DFT results

## ordered GaTe₀.₅Se₀.₅ in P6₃mc, hexagonal, two-dimensional structure, 3L
PET-OMat-S+D3(BJ) (machine-learned potential) results
cleavage energy: 0.31 J/m2

## ordered W₀.₅Mo₀.₅Se₂ in Pmmn, orthorhombic, two-dimensional structure, 1 monolayer
MACE-MPA-0+D3(BJ) (machine-learned potential) results
cleavage energy: 0.48 J/m2

## SnP₂S₆ in R3, rhombohedral, two-dimensional structure, 1 monolayer
PBE+D3(BJ) results
cleavage energy: 0.29 J/m2

## SnTiS₂Se₂ in Pm, monoclinic, two-dimensional structure, 3L
DFT (LDA) results
remark: doubtful: it includes the strain energy of another functional's geometry
cleavage energy: 0.26 J/m2

## WSSe in Cm, sheet, 2 layers
r2SCAN+D3(BJ) results
cleavage energy: 0.47 J/m2

## Pt₂SnSSe₅ in Cm, monoclinic, two-dimensional structure, 1 monolayer
PBE+D3(BJ) results
cleavage energy: 0.49 J/m2

## skippenite (Bi₂Se₂Te), two-dimensional structure, 2L
PBE+D3(BJ) results
cleavage energy: 0.42 J/m2

## TiPBr in P3m1, trigonal, two-dimensional structure, 2L
rVV10 results
cleavage energy: 0.43 J/m2